{"compound": "1T-SiTe2", "space_group": "P-3m1", "system": "Al substituting for Si, 11.1% Al substitution", "method": "r²SCAN+D3(BJ)", "remark": "doubtful", "DOS within ~0.4 eV of E_F [states/eV per atom]": 0.350}
{"compound": "hexagonal Co2Cu3Ti3 (10-10) surface", "space_group": "P-62m", "system": "16.8 Å thick film", "method": "r2SCAN", "workfunction [eV]": 3.9}
{"compound": "tetragonal AuNb5Pd4", "space_group": "P4/mmm", "method": "PBEsol", "V/N [A^3/atom]": 16}
{"compound": "monoclinic AlAs2In6Sb5", "space_group": "Cm", "system": "neutral In monovacancy (site 3 of 6), supercell size: 42 atoms, reference: pure elements", "method": "r2SCAN", "formation energy [eV]": 2.6}
{"compound": "orthorhombic Cu2Mg3Y2", "space_group": "Cmmm", "method": "r2SCAN", "formation energy from the elements [eV/atom]": -0.2}
{"compound": "zinc-blende SZn", "system": "Rh substituting for Zn, 3.7% Rh substitution", "method": "HSE06", "calculated largest eigenvalue gap in the neighborhood of the Fermi level [eV]": 2.048, "calculated energy separation between the highest filled and lowest empty states [eV]": 2.048, "M_tot per cell [μ_B]": 3, "maximum local spin moment [μ_B]": 1.863, "experiment": "undoped SZn (zinc blende, F-43m): band gap = 3.7 eV"}
{"compound": "trigonal GeIO6Rb", "space_group": "P312", "method": "PBEsol+D3(BJ)", "calculated largest eigenvalue gap in the neighborhood of the Fermi level [eV]": 2.921, "calculated energy separation between the highest filled and lowest empty states [eV]": 2.921}
{"compound": "orthorhombic Al3AsPSb", "space_group": "C2221", "method": "PBEsol", "harmonic mean of the directional hole effective masses [m0]": 0.288, "Hill shear modulus [GPa]": 37.00, "VRH-averaged elastic modulus E [GPa]": 94.19, "ν (Hill average)": 0.273, "empirical-model Hv [GPa]": 5.587}
{"compound": "RbAgC2", "space_group": "P4/mmm", "system": "(110) surface, 9.5 Å film", "method": "PET-OMat-S (machine-learned potential)", "surface energy [J m⁻²]": 0.1}
{"compound": "rhombohedral AuNiPd2 (11-20) surface", "space_group": "R-3m", "system": "5.5 Å thick film", "method": "HSE06", "remark": "doubtful: the cells may be in different spin or electronic states, so their differences needn't come from the stated change", "DOS within ~0.2 eV of E_F [states/eV per atom]": 0.291, "spin polarization P close to the Fermi level [%]": -23.54, "maximum local spin moment [μ_B]": 1.433}
{"compound": "tetragonal FrHgLiSe2", "space_group": "I-4m2", "method": "PBEsol", "electron effective mass [m0]": 0.11}
{"compound": "cinnabar-type HgSe", "space_group": "P3221", "system": "Ge substituting for Se, 1/12 substitution", "method": "SG4", "remark": "doubtful: it includes the strain energy of another functional's geometry", "substitution energy [eV]": 1.5}
{"compound": "Mn6Co5Ga", "space_group": "Cmmm", "system": "(010) surface, 6.0 Å film", "method": "PET-OMat-S (machine-learned potential)", "surface energy [J m⁻²]": 2.4}
{"compound": "tetragonal FeIr6Mn", "space_group": "P4/mmm", "method": "PBEsol", "remark": "doubtful", "density [g cm⁻³]": 19.70, "nearest-neighbor distance averaged over all atoms [Å]": 2.647}
{"compound": "cubic Li2MgSi", "space_group": "F-43m", "system": "Pb substituting for Li (next to 4 Li and 4 Si), 1/32 substitution", "method": "HSE06", "remark": "doubtful", "M_tot per cell [μ_B]": 0.250, "maximum local spin moment [μ_B]": 0.021}
{"compound": "tetragonal Al3Ir", "space_group": "P42/mnm", "method": "vdW-DF2", "calculated energy separation between the highest filled and lowest empty states [eV]": 0.111}
{"compound": "tetragonal LuMnRuSi2", "space_group": "I-4m2", "method": "r2SCAN", "bulk modulus [GPa]": 151}
{"compound": "monoclinic Cr2ScTe4", "space_group": "C2/m", "method": "LDA", "DOS within ~0.2 eV of E_F [states/eV per atom]": 0.540, "spin polarization P close to the Fermi level [%]": 43.85, "maximum local spin moment [μ_B]": 3.153}
{"compound": "tetragonal SbScSr (100) surface", "space_group": "P4/nmm", "system": "6.8 Å thick film", "method": "r²SCAN+SOC", "DOS within ~0.2 eV of E_F [states/eV per atom]": 0.815}
{"compound": "W3RuIr2", "space_group": "P4/mmm", "system": "(101) surface, 5.4 Å film", "method": "r²SCAN+SOC", "workfunction [eV]": 4.7}
{"compound": "monoclinic AsNb2P", "space_group": "Cm", "system": "Hf substituting for Nb (site 3 of 6), 16.7% Hf substitution", "method": "LAK", "DOS within ~0.4 eV of E_F [states/eV per atom]": 0.435}
{"compound": "trigonal Br6Ca2Mn", "space_group": "P-31m", "system": "neutral Ar interstitial defect, 27 atoms/cell", "method": "r2SCAN", "M_tot per cell [μ_B]": 15, "maximum local spin moment [μ_B]": 4.572}
{"compound": "trigonal Li3Na3Ni2O6Zn", "space_group": "P31m", "method": "MACE-MPA-0 (machine-learned potential)", "bulk modulus [GPa]": 68}
{"compound": "Ca4In3", "space_group": "R-3", "system": "(10-10) surface, 8.3 Å film", "method": "PBEsol", "calculated E_gap [eV]": 0.0}